Calculated properties

When C<sub>2</sub>CrMoVW (No. 99) is calculated with LAK, the V/N is 11.3 Å³ per atom.
We ran DFT-PBEsol on the tungsten nitride W<sub>3</sub>N<sub>2</sub> (No. 166) (remark: without LO-TO splitting) and found that its highest Γ-point phonon frequency is 592 1/cm.